DFT results

rev-vdW-DF2 predicts that tin-site lead (Pb<sub>Sn</sub>) in NbMoSn<sub>4</sub> (space group I4/mcm) (substitution level 1/16) (remark: doubtful: it includes the strain energy of another functional's geometry) has a substitution energy of 0.58 eV.
r2SCAN+SOC gives In substituting for Ag in Pd5AgP (space group P4/mmm) (1 in 4) (remark: doubtful: it includes the strain energy of another functional's geometry) a substitution energy of -1.97 eV.
HSE06 gives sulfur-site arsenic (As<sub>S</sub>) (site 4 of 6) in cadmium(II) sulfide (space group Cm) (substitution level 1/24) (remark: doubtful: it includes the strain energy of another functional's geometry) a substitution energy of 2.56 eV.
r2SCAN predicts that gallium-site zinc (Zn<sub>Ga</sub>) (site 2 of 3) in In<sub>3</sub>Ga<sub>3</sub>AlAs<sub>7</sub> (space group Cm) (substitution level 1/9) (remark: doubtful) has a substitution energy of 0.70 eV.
rVV10 predicts that titanium-site indium (In<sub>Ti</sub>) in 1T-titanium ditelluride (space group P-3m1) (substitution level 1/9) has a substitution energy of 2.11 eV.
LDA gives aluminum-site cobalt (Co<sub>Al</sub>) in NiAs-type aluminum arsenide (space group P6<sub>3</sub>/mmc) (substitution level 1/18) (remark: doubtful: it includes the strain energy of another functional's geometry) a substitution energy of 0.88 eV.
r2SCAN+rVV10 predicts that scandium-site tin (Sn<sub>Sc</sub>) in Ra<sub>2</sub>ScCuO<sub>4</sub> (space group P4/mmm) (substitution level 1/4) has a substitution energy of 6.37 eV.
N12 predicts that palladium-site zinc (Zn<sub>Pd</sub>) (site 1 of 5) in MgHf<sub>3</sub>Pd<sub>12</sub> (space group P4/mmm) (substitution level 1/24) (remark: doubtful: it includes the strain energy of another functional's geometry) has a substitution energy of -0.59 eV.